Within PBE0-D3(BJ)/SMD//B3LYP-D4, the aqueous cleavage of the Si-O bond of Si(OH)3-OSi(OH)3 (a cluster model of SiO2) by water (helped by H2SO4) (3 further explicit waters, etchant at 1 mol/L, its parts already together, associative path) (remark: this method missed its lab check; in ωB97M-V/SMD it lies below a neighboring minimum, so is no barrier from that side) is found to have a Gibbs free energy change at 25 °C from the separated reactants to transition state 1 (Si-O bond-forming step) of 55.0 kJ mol⁻¹.
Within HSE06 on r2SCAN geometries, an In atom (bonded to 6 O; 3.94 Å from the defect) at interstitial H (charge +1; as a hydroxyl; nearest metals Ga at 2.4 Å, Ga at 2.5 Å, Ga at 2.6 Å, Ga at 2.6 Å and In at 2.7 Å) in amorphous multicomponent oxide with In, Ga and Zn cations in a mole ratio of 1:4:1 (remark: such values missed their lab check, which had only other elements; a learned potential made the glass; the sign means little, as η is near 1) is found to have a ¹¹⁵In nuclear quadrupole coupling constant (C_Q) of 187 MHz.